Simulation summary

At the HSE06 level, La₂Pd₆Al [No. 166] shows a density of states within about 0.2 eV of the Fermi level of 0.254 states/eV per atom.
According to r2SCAN+D3(BJ), the (0001) CuAl₄ surface [No. 166] (film 11.1 angstroms in thickness) has a density of states within about 0.2 eV of the Fermi level of 0.305 states/eV per atom.
According to PBEsol, Ca₆GaAl [No. 139] has a density of states within about 0.2 eV of the Fermi level of 0.789 states/eV per atom, a shear modulus (Hill average) of 17.99 GPa, a Young's modulus (Hill average) of 43.66 GPa, an elastic constant C11 of 49.67 GPa, an elastic constant C12 of 10.45 GPa and an elastic constant C13 of 18.39 GPa.
At the HSE06 level, Ca₂ScO₃ [No. 71] shows a density of states within about 0.2 eV of the Fermi level of 0.229 states/eV per atom.